First-principles data

BeZnSeTe (space group Pmm2) / DFT-r2SCAN / lattice parameter a 3.979 Å / unit-cell parameter b 4.009 Å / lattice constant c 5.685 Å / ρ_calc 5.145 g/cm³ / mean NN distance 2.386 Å / shortest center-to-vertex distance in the Te coordination polyhedron 2.443 Å
In2AlGaN3As (space group Cm) / DFT-r2SCAN / lattice parameter a 13.33 Å / unit-cell parameter b 3.406 Å / lattice constant c 6.190 Å / ρ_calc 5.835 g/cm³ / mean NN distance 2.063 Å / conventional-cell β 116.2 °
MgLaZn2In (space group I-4m2) / DFT-r2SCAN / lattice parameter a 4.432 Å / lattice constant c 11.45 Å / ρ_calc 6.037 g/cm³ / mean NN distance 2.751 Å
W2TiMoTe8 (space group P3m1) / r2SCAN+rVV10 / lattice parameter a 3.586 Å / lattice constant c 28.23 Å / ρ_calc 8.091 g/cm³ / mean NN distance 2.735 Å